ordered Hf0.25Zr0.75C (Pm-3m) by LDA (remark: doubtful: it includes the strain energy of another functional's geometry) => mixing energy relative to ZrC and HfC in the Fm-3m structure 4.270 meV atom⁻¹